First-principles data

According to r²SCAN + Landauer transport, NiAl (CsCl-type) Σ9[1-10](221) STGB with Ta on Ni sites (segregant areal density 1.35 nm^-2) (remark: this method missed its lab check on pure metals' clean boundaries; a lower structure may exist; may not be converged) has a change in specific resistance relative to the clean grain boundary of 0.060 fΩ m², a specific resistance of 1.17 fΩ m², a mean probability of electron backscattering at the interface of 55.4 % and an area-normalised Landauer conductance, G/A of 0.4727 ×10¹⁵ S/m².

According to PBEsol + Landauer transport, Ag substituting for Al at the Σ3 (111)[1-10] symmetric tilt grain boundary in CsCl-type RuAl (segregant areal density 1.62 nm^-2) (remark: the same calculation in r2SCAN missed its lab check on pure metals' clean boundaries; may not be converged) has a change in specific resistance relative to the clean grain boundary of -0.26 fΩ m², a specific resistance of 1.24 fΩ m², a mean probability of electron backscattering at the interface of 63.2 % and an area-normalised Landauer conductance, G/A of 0.5098 ×10¹⁵ S/m².

According to PBEsol + Landauer transport, Ag substituting for Al at the Σ5 (310)[001] symmetric tilt grain boundary in θ-CuAl2 (segregant areal density 1.1 nm^-2) (remark: the same calculation in r2SCAN missed its lab check on pure metals' clean boundaries; may include another fault beside the boundary; may not be converged) has a change in specific resistance relative to the clean grain boundary of 0.069 fΩ m², a specific resistance of 0.516 fΩ m², a mean probability of electron backscattering at the interface of 33.0 % and an area-normalised Landauer conductance, G/A of 0.6404 ×10¹⁵ S/m².

At the r²SCAN + Landauer transport level, fcc Ir Σ27 (1 -4 1)/(-11 -4 5) asymmetric grain boundary (θ = 35.4°) with interstitial O (number 16 of 123 candidate sites, most stable first, ranked by a machine-learned force field, solute areal density 1.06 nm⁻²) (remark: this method missed its lab check on pure metals' clean boundaries; the solute changed the boundary's structure) shows a change in specific resistance relative to the clean grain boundary of -0.001 fΩ m², a specific resistance of 0.621 fΩ m², a mean electron reflectivity seen from the (1 -4 1) grain of 56.3 %, a mean electron reflectivity seen from the (-11 -4 5) grain of 55.4 % and an area-normalised Landauer conductance, G/A of 0.8991 ×10¹⁵ S/m².